DFT results

formula	symmetry	case	method	remark	result
tetragonal Zr3RuFe2(101)	P4/mmm, #123	12.0 Å thin film	HISS	doubtful	work function 3.80 eV
rhombohedral MnPdTe2	R3m, #160	freestanding sheet, 1 layer thick	HSE06 hybrid DFT	doubtful	work function 5.32 eV
orthorhombic Cs4Ag2PBi	Amm2, #38	neutral bismuth-on-silver antisite (Bi_Ag), supercell size: 32 atoms	HISS	-	theoretical widest gap near the Fermi level 1.071 eV; theoretical gap between filled and empty levels 1.071 eV
monoclinic Sc4In2AlN7	Cm, #8	neutral scandium vacancy (V_Sc) (site 1 of 4), supercell size: 42 atoms	r2SCAN meta-GGA	doubtful: the moment doesn't fit the electron count, so bands are partly filled on this k-mesh	net spin moment of the cell 2.151 μB; largest spin moment on one atom 0.561 μB